α-cristobalite SiO$_{2}$(101) with a single-silanol density of 4.9 nm⁻², band of the O-H stretch of OH bonded to B (one mode per cell) at the reacting site after the step B-O-H* + Hf(NMe2)4 → B-O-Hf(NMe2)3* + HNMe2 (earlier: BCl3 binds at O-H and loses Cl as HCl, then H2O replaces the grafted group's Cl with OH, releasing HCl (twice)), in-plane cell area of 1.6 nm²
functional: rev-vdW-DF2
remark: the product may have lower forms
⟨d⟩ of the stretching bonds: 0.973 Å

adsorbate-free Mo(110), band of the antisymmetric W-F stretch of F bonded to Mo and W (the lower in wavenumber of 2 such; one mode per cell) at the reacting site before the step WF4* → WF3* + F* (earlier: WF6 dissociates at its bond to F, then the fragment gives F to the face), in-plane cell area of 1.1 nm²
functional: PBEsol
⟨d⟩ of the stretching bonds: 1.980 Å

hydroxylated α-Al$_{2}$O$_{3}$(0001) (15.3 bridging OH/nm²), band of the antisymmetric Al-O stretch of OH bonded to two Al (mixed with the bend of OH bonded to two Al; one mode per cell) at the reacting site before the step O-H* + (O)2HfCl2* → (O)3HfCl* + HCl (earlier: HfCl4 binds at O-H and loses Cl as HCl, then the grafted group loses Cl as HCl to another O-H), in-plane cell area of 1.4 nm²
functional: PBEsol
⟨d⟩ of the stretching bonds: 1.846 Å

amorphous InGaZnO$_{4}$ with a surface OH density of 6.9 nm⁻², band of the Zn-C stretch of CH2 bonded to C and Zn (mixed with the Ga-O stretch of O bonded to Ga, In and Zn; one mode per cell) at the reacting site before the step O-H* + O-ZnEt* → (O)2Zn* + C2H6 (earlier: ZnEt2 binds at O-H and loses Et as C2H6), in-plane cell area of 1.2 nm²
functional: PBEsol
remark: one small patch, and a learned potential made the glass
⟨d⟩ of the stretching bonds: 1.922 Å